First-principles data

With scalar-relativistic Hartree-Fock, we obtain for a neutral Cs atom interacting with a second neutral Cs atom in vacuum (lowest electronic state found, relative to the separated-atom limit) (remark: not checked against measurements) an interatomic potential energy U(r) at r = 0.35 Å of 10671.8 eV, an interatomic potential energy U(r) at r = 0.4 Å of 7401.8 eV, an interatomic potential energy U(r) at r = 0.45 Å of 5305.6 eV, an interatomic potential energy U(r) at r = 0.5 Å of 3871.3 eV, an interatomic potential energy U(r) at r = 0.6 Å of 2143.3 eV and an interatomic potential energy U(r) at r = 0.7 Å of 1320.4 eV.
Calculations on the Ne + Ca system (two neutral atoms in free space) (lowest electronic state found, relative to the separated-atom limit) with scalar-relativistic Hartree-Fock (remark: not checked against measurements) yield an interatomic potential energy U(r) at r = 2.6 Å of 0.387 eV, an interatomic potential energy U(r) at r = 2.8 Å of 0.292 eV, an interatomic potential energy U(r) at r = 3 Å of 0.219 eV, an interatomic potential energy U(r) at r = 3.25 Å of 0.149 eV and an interatomic potential energy U(r) at r = 3.5 Å of 0.098 eV.
Calculations on the H + Sb system (two neutral atoms in free space) (lowest electronic state found, relative to the separated-atom limit) with scalar-relativistic Hartree-Fock (remark: not checked against measurements) yield an interatomic potential energy U(r) at r = 1.2 Å of 2.600 eV, an interatomic potential energy U(r) at r = 1.3 Å of 0.656 eV and an interatomic potential energy U(r) at r = 1.4 Å of -0.531 eV.
Calculations on the Pd + Bi system (two neutral atoms in free space) (lowest electronic state found, relative to the separated-atom limit) with scalar-relativistic Hartree-Fock (remark: not checked against measurements) yield an interatomic potential energy U(r) at r = 0.4 Å of 8460.7 eV, an interatomic potential energy U(r) at r = 0.45 Å of 5921.9 eV, an interatomic potential energy U(r) at r = 0.5 Å of 4287.7 eV, an interatomic potential energy U(r) at r = 0.6 Å of 2412.5 eV, an interatomic potential energy U(r) at r = 0.7 Å of 1404.2 eV and an interatomic potential energy U(r) at r = 0.8 Å of 837.2 eV.
Calculations on an isolated pair of neutral He and Tc atoms (lowest electronic state found, relative to the separate atoms) with scalar-relativistic CCSD(T) (remark: not checked against measurements) yield an interatomic potential energy U(r) at r = 2.2 Å of 0.564 eV, an interatomic potential energy U(r) at r = 2.4 Å of 0.382 eV and an interatomic potential energy U(r) at r = 2.6 Å of 0.252 eV.
Calculations on the Zn + Ta system (two neutral atoms in free space) (lowest electronic state found, relative to the separated-atom limit) with scalar-relativistic ωB97M-V (remark: not checked against measurements; lacks spin-orbit coupling, which matters here) yield an interatomic potential energy U(r) at r = 1 Å of 158.9 eV, an interatomic potential energy U(r) at r = 1.1 Å of 100.0 eV, an interatomic potential energy U(r) at r = 1.2 Å of 63.94 eV, an interatomic potential energy U(r) at r = 1.3 Å of 41.63 eV, an interatomic potential energy U(r) at r = 1.4 Å of 27.63 eV and an interatomic potential energy U(r) at r = 1.5 Å of 18.66 eV.
Calculations on the He + Kr system (two neutral atoms in free space) (lowest electronic state found, relative to the separated-atom limit) with scalar-relativistic CCSD(T) (remark: the same calculation in r2SCAN missed its lab check on noble gases' repulsion below 80 eV) yield an interatomic potential energy U(r) at r = 2.4 Å of 0.209 eV, an interatomic potential energy U(r) at r = 2.6 Å of 0.090 eV, an interatomic potential energy U(r) at r = 2.8 Å of 0.035 eV and an interatomic potential energy U(r) at r = 3 Å of 0.010 eV.
With scalar-relativistic LDA, we obtain for a neutral He atom interacting with a second neutral He atom in vacuum (lowest electronic state found, relative to the separated-atom limit) (remark: the same calculation in r2SCAN missed its lab check on noble gases' repulsion below 80 eV) an interatomic potential energy U(r) at r = 2 Å of 0.012 eV and an interatomic potential energy U(r) at r = 2.2 Å of -0.006 eV.
With scalar-relativistic CCSD(T), we obtain for the Si + Sr system (two neutral atoms in free space) (lowest electronic state found, relative to the separated-atom limit) (remark: not checked against measurements) an interatomic potential energy U(r) at r = 1.2 Å of 52.78 eV, an interatomic potential energy U(r) at r = 1.3 Å of 35.51 eV, an interatomic potential energy U(r) at r = 1.4 Å of 24.06 eV, an interatomic potential energy U(r) at r = 1.5 Å of 16.47 eV, an interatomic potential energy U(r) at r = 1.6 Å of 11.41 eV and an interatomic potential energy U(r) at r = 1.8 Å of 5.644 eV.
With scalar-relativistic LDA, we obtain for an isolated pair of neutral S and Ge atoms (lowest electronic state found, relative to the separate atoms) (remark: not checked against measurements) an interatomic potential energy U(r) at r = 0.2 Å of 9628.8 eV, an interatomic potential energy U(r) at r = 0.25 Å of 5976.6 eV, an interatomic potential energy U(r) at r = 0.3 Å of 3856.3 eV, an interatomic potential energy U(r) at r = 0.35 Å of 2603.1 eV, an interatomic potential energy U(r) at r = 0.4 Å of 1835.0 eV and an interatomic potential energy U(r) at r = 0.45 Å of 1342.9 eV.
Calculations on an isolated pair of neutral O and Ar atoms (lowest electronic state found, relative to the separate atoms) with scalar-relativistic MP2 (remark: not checked against measurements) yield an interatomic potential energy U(r) at r = 1.4 Å of 3.064 eV, an interatomic potential energy U(r) at r = 1.5 Å of 2.274 eV, an interatomic potential energy U(r) at r = 1.6 Å of 1.962 eV, an interatomic potential energy U(r) at r = 1.8 Å of 1.991 eV, an interatomic potential energy U(r) at r = 2 Å of 1.117 eV and an interatomic potential energy U(r) at r = 2.2 Å of 0.523 eV.
With scalar-relativistic LDA, we obtain for an isolated pair of neutral Nb and Rh atoms (lowest electronic state found, relative to the separate atoms) (remark: not checked against measurements) an interatomic potential energy U(r) at r = 0.3 Å of 10873.6 eV, an interatomic potential energy U(r) at r = 0.35 Å of 7432.3 eV, an interatomic potential energy U(r) at r = 0.4 Å of 5211.1 eV, an interatomic potential energy U(r) at r = 0.45 Å of 3660.2 eV, an interatomic potential energy U(r) at r = 0.5 Å of 2653.5 eV and an interatomic potential energy U(r) at r = 0.6 Å of 1503.5 eV.
Calculations on the Sc + Mn system (two neutral atoms in free space) (lowest electronic state found, relative to the separated-atom limit) with scalar-relativistic PBE0 (remark: not checked against measurements) yield an interatomic potential energy U(r) at r = 1.1 Å of 33.57 eV, an interatomic potential energy U(r) at r = 1.2 Å of 19.73 eV, an interatomic potential energy U(r) at r = 1.3 Å of 11.36 eV, an interatomic potential energy U(r) at r = 1.4 Å of 6.228 eV, an interatomic potential energy U(r) at r = 1.5 Å of 3.497 eV and an interatomic potential energy U(r) at r = 1.6 Å of 2.063 eV.
With scalar-relativistic MP2, we obtain for an isolated pair of neutral Si and Ca atoms (lowest electronic state found, relative to the separate atoms) (remark: not checked against measurements) an interatomic potential energy U(r) at r = 1 Å of 80.91 eV, an interatomic potential energy U(r) at r = 1.1 Å of 52.41 eV, an interatomic potential energy U(r) at r = 1.2 Å of 34.20 eV, an interatomic potential energy U(r) at r = 1.3 Å of 22.67 eV, an interatomic potential energy U(r) at r = 1.4 Å of 15.34 eV and an interatomic potential energy U(r) at r = 1.5 Å of 10.61 eV.
With scalar-relativistic PBE0, we obtain for the Ar + Ni system (two neutral atoms in free space) (lowest electronic state found, relative to the separated-atom limit) (remark: not checked against measurements) an interatomic potential energy U(r) at r = 0.2 Å of 9513.0 eV, an interatomic potential energy U(r) at r = 0.25 Å of 5926.3 eV, an interatomic potential energy U(r) at r = 0.3 Å of 3828.1 eV, an interatomic potential energy U(r) at r = 0.35 Å of 2562.6 eV, an interatomic potential energy U(r) at r = 0.4 Å of 1786.7 eV and an interatomic potential energy U(r) at r = 0.45 Å of 1295.5 eV.
With scalar-relativistic MP2, we obtain for the Be + Cs system (two neutral atoms in free space) (lowest electronic state found, relative to the separated-atom limit) (remark: not checked against measurements) an interatomic potential energy U(r) at r = 0.9 Å of 87.67 eV, an interatomic potential energy U(r) at r = 1 Å of 61.64 eV, an interatomic potential energy U(r) at r = 1.1 Å of 43.59 eV, an interatomic potential energy U(r) at r = 1.2 Å of 30.77 eV, an interatomic potential energy U(r) at r = 1.3 Å of 21.74 eV and an interatomic potential energy U(r) at r = 1.4 Å of 15.45 eV.
With scalar-relativistic PBE0, we obtain for the Zr + In system (two neutral atoms in free space) (lowest electronic state found, relative to the separated-atom limit) (remark: not checked against measurements) an interatomic potential energy U(r) at r = 0.7 Å of 973.1 eV, an interatomic potential energy U(r) at r = 0.8 Å of 577.8 eV, an interatomic potential energy U(r) at r = 0.9 Å of 352.8 eV, an interatomic potential energy U(r) at r = 1 Å of 224.2 eV, an interatomic potential energy U(r) at r = 1.1 Å of 147.2 eV and an interatomic potential energy U(r) at r = 1.2 Å of 98.75 eV.
Calculations on the Ar + Hf system (two neutral atoms in free space) (lowest electronic state found, relative to the separated-atom limit) with scalar-relativistic Hartree-Fock (remark: not checked against measurements) yield an interatomic potential energy U(r) at r = 0.3 Å of 7540.3 eV, an interatomic potential energy U(r) at r = 0.35 Å of 5030.3 eV, an interatomic potential energy U(r) at r = 0.4 Å of 3477.1 eV, an interatomic potential energy U(r) at r = 0.45 Å of 2442.3 eV, an interatomic potential energy U(r) at r = 0.5 Å of 1745.1 eV and an interatomic potential energy U(r) at r = 0.6 Å of 956.0 eV.
With scalar-relativistic CCSD(T), we obtain for the F + Re system (two neutral atoms in free space) (lowest electronic state found, relative to the separated-atom limit) (remark: not checked against measurements; lacks spin-orbit coupling, which matters here) an interatomic potential energy U(r) at r = 1.4 Å of 3.228 eV, an interatomic potential energy U(r) at r = 1.5 Å of -0.492 eV and an interatomic potential energy U(r) at r = 1.6 Å of -2.599 eV.
Calculations on an isolated pair of neutral O and Bi atoms (lowest electronic state found, relative to the separate atoms) with scalar-relativistic ωB97M-V (remark: not checked against measurements; lacks spin-orbit coupling, which matters here) yield an interatomic potential energy U(r) at r = 1.5 Å of 2.147 eV, an interatomic potential energy U(r) at r = 1.6 Å of -0.908 eV and an interatomic potential energy U(r) at r = 1.8 Å of -3.277 eV.
With scalar-relativistic LDA, we obtain for an isolated pair of neutral Ru and Ba atoms (lowest electronic state found, relative to the separate atoms) (remark: not checked against measurements) an interatomic potential energy U(r) at r = 0.35 Å of 9032.3 eV, an interatomic potential energy U(r) at r = 0.4 Å of 6242.7 eV, an interatomic potential energy U(r) at r = 0.45 Å of 4504.2 eV, an interatomic potential energy U(r) at r = 0.5 Å of 3332.3 eV, an interatomic potential energy U(r) at r = 0.6 Å of 1880.0 eV and an interatomic potential energy U(r) at r = 0.7 Å of 1082.0 eV.
Calculations on the Li + Tc system (two neutral atoms in free space) (lowest electronic state found, relative to the separated-atom limit) with scalar-relativistic CCSD(T) (remark: not checked against measurements) yield an interatomic potential energy U(r) at r = 0.35 Å of 798.6 eV, an interatomic potential energy U(r) at r = 0.4 Å of 565.3 eV, an interatomic potential energy U(r) at r = 0.45 Å of 407.1 eV, an interatomic potential energy U(r) at r = 0.5 Å of 298.9 eV, an interatomic potential energy U(r) at r = 0.6 Å of 170.3 eV and an interatomic potential energy U(r) at r = 0.7 Å of 102.8 eV.
Calculations on the He + Pd system (two neutral atoms in free space) (lowest electronic state found, relative to the separated-atom limit) with scalar-relativistic PBE0 (remark: not checked against measurements) yield an interatomic potential energy U(r) at r = 0.7 Å of 65.23 eV, an interatomic potential energy U(r) at r = 0.8 Å of 39.00 eV, an interatomic potential energy U(r) at r = 0.9 Å of 23.56 eV, an interatomic potential energy U(r) at r = 1 Å of 14.19 eV, an interatomic potential energy U(r) at r = 1.1 Å of 8.444 eV and an interatomic potential energy U(r) at r = 1.2 Å of 4.949 eV.
Calculations on an isolated pair of neutral Sc and Au atoms (lowest electronic state found, relative to the separate atoms) with scalar-relativistic r2SCAN (remark: not checked against measurements) yield an interatomic potential energy U(r) at r = 2.2 Å of -2.709 eV.
Calculations on the La + Os system (two neutral atoms in free space) (lowest electronic state found, relative to the separated-atom limit) with scalar-relativistic ωB97M-V (remark: not checked against measurements) yield an interatomic potential energy U(r) at r = 0.9 Å of 513.0 eV and an interatomic potential energy U(r) at r = 1 Å of 315.3 eV.
Calculations on the Li + Be system (two neutral atoms in free space) (lowest electronic state found, relative to the separated-atom limit) with scalar-relativistic r2SCAN (remark: not checked against measurements) yield an interatomic potential energy U(r) at r = 2 Å of -0.023 eV and an interatomic potential energy U(r) at r = 2.2 Å of -0.417 eV.
With scalar-relativistic r2SCAN, we obtain for the Zn + Ag system (two neutral atoms in free space) (lowest electronic state found, relative to the separated-atom limit) (remark: not checked against measurements) an interatomic potential energy U(r) at r = 1.3 Å of 39.71 eV, an interatomic potential energy U(r) at r = 1.4 Å of 24.89 eV, an interatomic potential energy U(r) at r = 1.5 Å of 15.47 eV, an interatomic potential energy U(r) at r = 1.6 Å of 9.460 eV, an interatomic potential energy U(r) at r = 1.8 Å of 3.138 eV and an interatomic potential energy U(r) at r = 2 Å of 0.590 eV.
Calculations on an isolated pair of neutral Se and Tl atoms (lowest electronic state found, relative to the separate atoms) with scalar-relativistic Hartree-Fock (remark: not checked against measurements) yield an interatomic potential energy U(r) at r = 0.35 Å of 9459.9 eV, an interatomic potential energy U(r) at r = 0.4 Å of 6535.8 eV, an interatomic potential energy U(r) at r = 0.45 Å of 4619.0 eV, an interatomic potential energy U(r) at r = 0.5 Å of 3289.6 eV, an interatomic potential energy U(r) at r = 0.6 Å of 1755.2 eV and an interatomic potential energy U(r) at r = 0.7 Å of 1016.7 eV.
Calculations on an isolated pair of neutral Na and Si atoms (lowest electronic state found, relative to the separate atoms) with scalar-relativistic LDA (remark: not checked against measurements) yield an interatomic potential energy U(r) at r = 0.8 Å of 92.92 eV, an interatomic potential energy U(r) at r = 0.9 Å of 57.29 eV, an interatomic potential energy U(r) at r = 1 Å of 36.93 eV, an interatomic potential energy U(r) at r = 1.1 Å of 24.84 eV, an interatomic potential energy U(r) at r = 1.2 Å of 17.31 eV and an interatomic potential energy U(r) at r = 1.3 Å of 12.38 eV.
Calculations on an isolated pair of neutral Ir and Pb atoms (lowest electronic state found, relative to the separate atoms) with scalar-relativistic CCSD(T) (remark: not checked against measurements; lacks spin-orbit coupling, which matters here) yield an interatomic potential energy U(r) at r = 2 Å of 0.509 eV and an interatomic potential energy U(r) at r = 2.2 Å of -2.489 eV.
Calculations on the K + Pt system (two neutral atoms in free space) (lowest electronic state found, relative to the separated-atom limit) with scalar-relativistic r2SCAN (remark: not checked against measurements; lacks spin-orbit coupling, which matters here) yield an interatomic potential energy U(r) at r = 1 Å of 144.5 eV, an interatomic potential energy U(r) at r = 1.1 Å of 90.77 eV, an interatomic potential energy U(r) at r = 1.2 Å of 57.22 eV, an interatomic potential energy U(r) at r = 1.3 Å of 35.70 eV, an interatomic potential energy U(r) at r = 1.4 Å of 21.77 eV and an interatomic potential energy U(r) at r = 1.5 Å of 12.79 eV.
Calculations on an isolated pair of neutral Co and Rb atoms (lowest electronic state found, relative to the separate atoms) with scalar-relativistic CCSD(T) (remark: not checked against measurements) yield an interatomic potential energy U(r) at r = 0.35 Å of 4474.9 eV, an interatomic potential energy U(r) at r = 0.4 Å of 3082.1 eV, an interatomic potential energy U(r) at r = 0.45 Å of 2211.4 eV, an interatomic potential energy U(r) at r = 0.5 Å of 1619.8 eV, an interatomic potential energy U(r) at r = 0.6 Å of 906.2 eV and an interatomic potential energy U(r) at r = 0.7 Å of 530.6 eV.